First-principles data

silicon (100) surface, 2×1 dimer reconstruction, with one chlorine atom on each dimer atom, reaction MoCl5 → MoCl4* + Cl* (opening one of the surface's Si-Si bonds), surface cell area 1.18 nm²; r2SCAN+rVV10 (remark: the path runs on past a lower product); length of the new Mo-Si bond in the product: 2.60 Å; length of the new Cl-Si bond in the product: 2.14 Å